hexagonal carborundum (SiC) (#186), substitutional Pb on the Si site at the (4,4) quadruple Shockley stacking fault on the (0001) plane, 4H stacking, Zhdanov indices ordered towards the Si face, total charge 0 e; r2SCAN (VASP); relaxation volume (far from the fault): 12.4 Å³